Simulation summary

r2SCAN run on ilmenite-type CdO3Ti finished: aa component of the lattice thermal conductivity tensor at 300 K (BTE with r2SCAN force constants) = 6.47 W/mK, κ_lat,b (300 K, BTE, r2SCAN) = 6.47 W/mK, phonon thermal conductivity along the c axis at 300 K from r2SCAN Boltzmann transport calculations = 5.59 W/mK, cutoff MFP giving half of the total lattice thermal conductivity at 300 K by the BTE with the r2SCAN meta-GGA = 57.6 nm, direction-averaged phonon thermal conductivity of the isotopically pure crystal at 300 K from the Boltzmann transport equation with r2SCAN = 6.23 W/mK, four-phonon scattering rate of heat-carrying phonons normalized to their total rate at 300 K (Boltzmann equation, r2SCAN functional) = 7.7 %